{"compound": "SnPb₄S₄Se(0 1 0) surface", "space_group": "Cm", "system": "8.4 Å slab", "method": "GGA-PBEsol", "ionization potential (IP) [eV]": 4.47}
{"compound": "CoI2O6", "space_group": "P21", "system": "(001) surface, 9.3 Å film", "method": "GGA-PBEsol", "ionization potential (IP) [eV]": 4.61}
{"compound": "Pd4Ag", "space_group": "Immm", "method": "r²SCAN", "cell volume per atom [Å^3/atom]": 15.4}
{"compound": "HgCaSrP₂(1 1 0) surface", "space_group": "Cmc2₁", "system": "12.3 Å slab", "method": "sX-LDA", "E_vac − E_CBM [eV]": 2.42}
{"compound": "ordered InAl₀.₅Ga₀.₅O₃", "space_group": "Cm", "method": "rev-vdW-DF2", "effective mass of electrons [m₀]": 0.25}
{"compound": "InMoO₄", "space_group": "Cmmm", "method": "r²SCAN", "heat of formation [eV atom⁻¹]": -1.96}
{"compound": "AuCu₂Y₃", "space_group": "P4/mmm", "method": "vdW-DF2", "cell volume per atom [Å^3/atom]": 23.3}
{"compound": "Ag2TeSe4", "space_group": "Pbam", "system": "As substituting for Se (2-fold site), 1 in 16", "method": "HSE", "remark": "doubtful: the cells may differ in a second way, such as a distortion that only some of them made, so their differences needn't come from the stated change", "DOS within ~0.4 eV of E_F [states/eV per atom]": 0.278}